Computed values

We ran r2SCAN+rVV10 with the gap of HSE06, with independent particles on Zn4Sb2Te3 (P2221) and found that its highest principal refractive index at 1550 nm is 3.16.
We ran r2SCAN+rVV10 with the gap of HSE06, with independent particles on Hg3Se2S (C2) and found that its highest principal refractive index at 1550 nm is 3.20.
When Cu2WSe4 (I-42m) is calculated with r2SCAN+rVV10 with the gap of HSE06, with independent particles, the highest principal refractive index at 1550 nm is 2.96.